Simulation summary

AgP3S6 (P2/c, no. 13) | r²SCAN+rVV10 | volume: 21.6 Å³/atom